Computed values

amorphous In-Ga-Zn oxide (In:Ga:Zn = 1:3:6), O atom (bonded to 1 In, 1 Ga and 2 Zn; 2.93 Å from the defect) at an O vacancy (charge +2; the missing O was bonded to 1 In, 2 Ga and 1 Zn; nearest metals Zn at 2.3 Å, In at 2.6 Å, Ga at 2.8 Å, Ga at 2.9 Å and Ga at 3.1 Å) by DFT-r2SCAN (remark: such values missed their lab check; a learned potential made the glass) => electric quadrupole coupling constant C_Q of the O-17 nucleus 1.99 MHz, asymmetry parameter η of the electric field gradient tensor 0.64
amorphous In-Ga oxide (In:Ga = 1:1), In atom (neighbours O at 2.10, 2.10, 2.11, 2.12 and 2.15 Å; nearest metal In at 3.12 Å), defect-free, quenched sample 2 by HSE06 ΔSCF on r²SCAN geometries (remark: not checked against measurements; a learned potential made the glass) => In 3d binding energy relative to the average for indium in the defect-free film 0.13 eV
InGaZnO4 (amorphous, low density, 5.24 g/cm³), O atom (bonded to 2 Ga and 2 Zn; 3.98 Å from the defect) at interstitial H (charge -1; as a hydroxyl; nearest metals In at 2.4 Å, In at 2.5 Å, Zn at 2.6 Å, Zn at 2.8 Å and Ga at 3.1 Å) by DFT-r2SCAN (remark: not checked against measurements; a learned potential made the glass; metals trap two of the electrons, and in HSE06 such forms are almost never as stable as charge +1; includes a lasting rearrangement of the glass; without the cell's charged background, about 0.2 eV higher per unit of positive charge; with the core hole its sign may differ) => O 1s XPS binding energy shift (initial-state approximation) referenced to the mean of all O sites in the defect-free film -0.22 eV, defect-induced initial-state shift in the O 1s binding energy of the same atom 0.15 eV
amorphous indium gallium oxide with an atomic In:Ga ratio of 1:5, Ga atom (bonded to 6 O at 1.89 to 2.16 Å), defect-free, quenched sample 1 by LAK on r²SCAN geometries (remark: such values missed their lab check; a learned potential made the glass) => C_Q (e²qQ/h) of ⁷¹Ga -5.2 MHz
reaction Mo((CH3)3CN)2Cl2* + BH2* → Mo((CH3)3CN)2Cl* + BH2Cl* on Mo(110) by optB88-vdW//rev-vdW-DF2 (remark: the same calculation in rev-vdW-DF2 missed its lab check) => activation energy Ea (reference: reactants adsorbed separately) 0.98 eV
monoclinic ZrO2 (P21/c), interstitial H, net spin 1 μB at charge 0 and 0 μB at charge -1, in a metastable form at charge 0 by HISS (remark: one charge is never the lowest (negative U); one vibration describes it poorly; the host also self-traps holes; such barriers missed their lab check, and real ones can be far lower) => classical barrier for hole capture at charge state -1 (configuration-coordinate diagram) 0.53 eV, Marcus barrier for hole capture in charge state -1 0.21 eV
α-cristobalite SiO2(101) surface with a single-silanol density of 4.9 nm⁻², reaction O-HfCl3* + NH3 → O-HfCl2(NH2)* + HCl (co-reactant's ligand exchange; following O-H* + HfCl4 → O-HfCl3* + HCl; the grafted Hf is bonded to one O and one OH of the surface), 1.63 nm² cell by r²SCAN+rVV10 (remark: the saddle may be that of another motion) => zero-point vibrational contribution to the activation energy out of the adsorbed precursor state -0.20 eV, zero-point correction to ETS, with the separated reactants as the zero of energy -0.07 eV
gaseous Al(NCO)2, name: bis(isocyanato)aluminium by ωB97X-D3(BJ) => zero-point vibrational energy (ZPVE) 0.744 eV, min. harmonic vib. freq. 36 cm-1, highest vibrational frequency in the harmonic approximation 2383 cm-1
bare a-Al2O3 slab, reaction Al* + 3 CH3OH(g) → Al vacancy holding 3 H + Al(OCH3)3(g) at a top Al atom (originally bonded to 3 O), 1.11 nm² cell by rev-vdW-DF2//r²SCAN+rVV10 (remark: r2SCAN+rVV10 missed its lab check on which materials etch; one patch of a glass that a learned potential made) => net reaction energy per atom removed -1.12 eV
amorphous indium zinc oxide with an atomic In:Zn ratio of 1:2, Zn atom (bonded to 4 O; to 5 O without the defect; 2.43 Å from the defect) at an O vacancy (charge +2; the missing O was bonded to 3 In and 2 Zn; nearest metals Zn at 2.2 Å, In at 2.4 Å, In at 2.4 Å, Zn at 2.4 Å and In at 2.6 Å) by HSE06 on r²SCAN geometries (remark: such values missed their lab check; a learned potential made the glass) => ⁶⁷Zn quadrupole coupling constant (C_Q) 20.5 MHz
Ge, interstitial Ta atom, in the lowest form on its migration path by DFT-HSE06 (remark: the same calculation in r2SCAN missed its lab check) => lowest of the three principal elastic dipole components, charge +1, Fermi level pinned to the VBM (positive = lattice dilation) 5.4 eV, middle of the three eigenvalues of the elastic dipole P, charge state q = +1, Fermi level pinned at the VBM, P > 0 for expansion 6.9 eV, largest eigenvalue of the defect force-dipole tensor at charge +1, with the Fermi level at the valence band edge (positive when the defect expands the lattice) 6.9 eV
WCl + NH2 dissociation channel of the isolated WCl(NH2) molecule by CCSD(T)//ωB97X-D3(BJ) (remark: not checked against measurements; a ground state's spin is unsure) => bond dissociation energy at 0 K 4.18 eV
surface reaction CH3C(C)C(CH)CH3_ads → CH3C(C)C(C)CH3_ads + H_ads on single-crystal Ru(10-11) by optB88-vdW//rev-vdW-DF2 (remark: the same calculation in rev-vdW-DF2 missed its lab check) => activation energy (Ea) relative to the adsorbed reactant state 0.44 eV
dissociation of [RuF4(H2O)2]⁻ into [RuF4(OH)(H2O)]²⁻ and H⁺ in water by PBE0-D3(BJ)/SMD//B3LYP-D4 with 12 explicit outer waters (remark: the same calculation in ωB97M-V/SMD missed its lab check; the method's mean absolute error on like measurements is 2.2 log units) => ionisation constant pKa at 25 °C 7.2
EI fragmentation BiBr + e⁻ → Br⁺ + Bi + 2e⁻ in the gas phase by ωB97M-V//ωB97X-D3(BJ) (remark: not checked against measurements) => thermodynamic threshold (T = 0 K) 14.31 eV
regular Si-N bond near the interface of nitrided SiO2 on Si(001), 1.5 Å into the amorphous SiO2 from interface 1, total charge 0, reaction: Si-N + HF → Si-F + H-N by HISS (remark: one path at one site in one model; may include a change elsewhere in the stack; more than one step, with one saddle converged; not checked against measurements) => ΔE‡ (forward) 0.70 eV, reverse barrier 1.49 eV